## Pb3Zn5S6Se2 (P3m1)
PBEsol results
volume: 24.3 Å³/atom

## orthorhombic In3B2SbAs4 (Imm2), uniaxial strain ∥ [100]: -2.4%
PET-OMAD-S (machine-learned potential) results
volume: 22.4 Å³/atom

## rhombohedral MnAl2TiO6 (R3), biaxial ε∥ = -0.5%, (0001) plane
HSE06 results
remark: not the ground state
highest spin magnetic moment among all atomic sites: 4.301 Bohr magnetons
energy relative to the unstrained structure: 0.758 meV atom⁻¹
average in-plane normal stress (+ tensile, − compressive): -2.582 GPa

## hexagonal Sc6CuTeSe (P-62m)
PET-OMat-S (machine-learned potential) results
volume: 21.1 Å³/atom

## Y2Ag2MgGa2 (P1), P1 order
r2SCAN results
ΔHf: -0.39 eV per atom

## Fe6InSb (P4/mmm), +3.6% biaxial strain in the (001) plane
LDA results
energy relative to the unstrained structure: 10.82 meV atom⁻¹
average in-plane normal stress (+ tensile, − compressive): 2.816 GPa

## tetragonal RuNi4Al5 (P4/mmm), uniaxial strain ∥ [001]: -0.75%
PBEsol results
volume: 12.0 Å³/atom

## Hf3Ta2NbN6 (P3m1)
HSE06 results
remark: doubtful: it includes the strain energy of another functional's geometry
ΔHf: -1.53 eV per atom